Computed values

Y6PdPtAg4 in #139; WC; electronic density of states near the Fermi level (within about 0.4 eV): 0.750 states/eV per atom
L10 IrMn in #123, +2.25% uniaxial strain along [001]; DFT-r2SCAN; electronic density of states near the Fermi level (within about 0.4 eV): 1.132 states/eV per atom; highest Γ-point phonon frequency of the simulation cell: 243.7 1/cm; maximum local spin moment: 3.485 μ_B; E_strain: 3.552 meV/atom; σ (uniaxial, tension positive): 3.396 GPa
AgAu2O2 in C2/m; DFT-PBEsol; electronic density of states near the Fermi level (within about 0.4 eV): 0.412 states/eV per atom; highest Γ-point phonon frequency of the simulation cell: 597.2 1/cm; ΔE_mix vs. R-3m Au3O2 and R-3m Ag3O2: -32.53 meV/atom
Mg3Ta2NbN6 in #12; DFT-HSE06; electronic density of states near the Fermi level (within about 0.4 eV): 0.247 states/eV per atom
In2PSb in #12; DFT (LDA); electronic density of states near the Fermi level (within about 0.4 eV): 0.451 states/eV per atom
Co2NiSi3P6 in #5, at 8 GPa; r2SCAN+rVV10; electronic density of states near the Fermi level (within about 0.4 eV): 0.421 states/eV per atom
LaCl (lanthanum monochloride) in #12; DFT (LDA); electronic density of states near the Fermi level (within about 0.4 eV): 1.182 states/eV per atom
Sc4TiVNi6 in C2/m, at 10 GPa; HISS; electronic density of states near the Fermi level (within about 0.4 eV): 0.380 states/eV per atom
Fe8Co2SnSi in #139; DFT (LDA); electronic density of states near the Fermi level (within about 0.4 eV): 1.018 states/eV per atom; near-EF spin polarization: -26.83 %; maximum local spin moment: 2.627 μ_B
Al2GaB6 in #166; r2SCAN-L; electronic density of states near the Fermi level (within about 0.4 eV): 0.129 states/eV per atom; ΔE_mix vs. P6/mmm AlB2 and P6/mmm GaB2: 18.62 meV/atom
Ti3MoWAl in #139; optB86b-vdW; electronic density of states near the Fermi level (within about 0.4 eV): 1.024 states/eV per atom
Y5N in C2/m; AM05; electronic density of states near the Fermi level (within about 0.4 eV): 1.076 states/eV per atom